{"formula": "HgCu2SbS4", "sg": "Fmm2", "xc": "r2SCAN", "volume [Å³ per atom]": 22.0}